Simulation summary

Crystal; System; Method; Remark; Result
methylated amorphous SiO2 (a model of SiOCH), with 2.8 Si-CH3 and 1.4 OH per nm²; "reaction CCTBA → Co2(CO)5(C6H10)* + CO (CCTBA = dicobalt hexacarbonyl tert-butylacetylene) at a full inhibitor layer of (dimethylamino)trimethylsilane (bound by SiMe3(NMe2) + H* → SiC3H9* + C2H7N; 0.7 per nm²), 1.45 nm² cell, gas at 10 Pa"; transition-state theory on optB88-vdW//r2SCAN+rVV10; "not checked against measurements; one patch of a glass that a learned potential made; the slab may have a lower form; with estimated vibrations"; "Arrhenius activation energy for reaction from the adsorbed state (250 °C) 2.26 eV; common logarithm of the forward reaction rate coefficient (per second, from the adsorbed state) at 250 °C -10.3; lg of the reactive collision probability at the surface at 250 °C -20.3"
aminated m-HfO2(001) with 3.8 bridging NH2/nm² and 3.8 bridging OH/nm²; reaction O-H* + MoCl5 → O-MoCl4* + HCl, simulation cell cross-section 1.06 nm²; rev-vdW-DF2//r2SCAN+rVV10; "not checked against measurements; the slab has a lower form"; "energy of the adsorbed products relative to the separated reactants -1.22 eV; energy of the separated products relative to the separated reactants -0.84 eV; energy cost of desorbing the volatile by-product 0.38 eV"